DFT results

Zr4NbGa3 (101) in I4/mcm, 4.7 Å film
functional: DFT (PBEsol)
work function: 3.66 eV